DFT results

## wurtzite ZnO, Tc substituting for Zn, charge +1, spin 2, about Cs symmetry, nucleus: Zn with 4 O at 1.95 to 2.01 Å, 3.06 Å from the atom with the most spin
r²SCAN on HSE06 geometries results
eQV_zz/h (⁶⁷Zn): 17.0 MHz
Voronoi atomic spin population ρ: 0.007 electrons